Computed values

Te1 Zn1 (F-43m), shear displacement of 1/2[1-10] across the (111) slip plane, glide set; LDA on r2SCAN geometries (remark: not checked against measurements); unstable stacking-fault energy, also relaxed sideways: 720 mJ/m²
CH3C(CH2)O(a) → CH3CCH2(a) + O(a) on the Mo(110) facet; r2SCAN+rVV10//rev-vdW-DF2 (remark: the same calculation in rev-vdW-DF2 missed its lab check); activation energy from the adsorbed reactant: 0.65 eV
the gas-phase dissociative ionization e⁻ + SiH(NHtBu)2 → SiH(NHtBu) + NHtBu⁺ (rearranged) + 2 e⁻; PBE0-D3(BJ)//ωB97X-D3(BJ) (remark: not checked against measurements); 0 K thermochemical limit for the reaction: 7.48 eV
bare TiN(100), reaction RuCp2 → C10H9Ru* + H* (by C-H scission, on the surface's metal atoms; RuCp2 = bis(cyclopentadienyl)ruthenium) at a full inhibitor layer of bis(dimethylamino)dimethylsilane (bound by SiMe2(NMe2)2 → SiC4H12N* + C2H6N*; 1.1 per nm²), 1.78 nm² cell; r2SCAN+rVV10; C–H distance of the forming or breaking bond in the activated complex: 1.65 Å; H–Ti distance of the forming or breaking bond in the activated complex: 1.75 Å; C–Ti distance of the forming or breaking bond in the activated complex: 2.19 Å